| Compound | Space group | Case | Functional | Surface energy [J/m^2] |
|---|---|---|---|---|
| LiCu2Si | Fm-3m, no. 225 | (110) surface, slab thickness = 8.0 Å | r2SCAN | 1.09 |